ωB97M-V//r2SCAN+rVV10 gives 2,2,6,6-tetramethyl-3,5-heptanedione (enol) adsorbed on dried amorphous SiO2, with strained, exposed Si and 1.4 free OH per nm² (molecularly adsorbed at 0.34 per nm²) (remark: the same calculation in r2SCAN+rVV10 missed its lab check; one small patch, and a learned potential made the glass; the surface is metastable, as it has a lower form) an adsorption energy (negative if bound) of -2.01 eV.
rev-vdW-DF2//r2SCAN+rVV10 predicts that SO₂ on the Si(100)-(2×1):Cl surface, one Cl on every dimer atom (molecularly adsorbed at 0.85 per nm²) (remark: not checked against measurements; at best metastable, as a reacted form is lower in r2SCAN+rVV10) has an adsorption energy (negative if bound) of -0.16 eV.
rev-vdW-DF2//r2SCAN+rVV10 gives SF₆ on fluorinated m-HfO₂(001) (7.6 bridging F/nm²) (molecularly adsorbed at 0.95 per nm²) (remark: not checked against measurements; one of several forms of this termination; the surface is metastable, as it has a lower form) an adsorption energy (negative if bound) of -0.25 eV.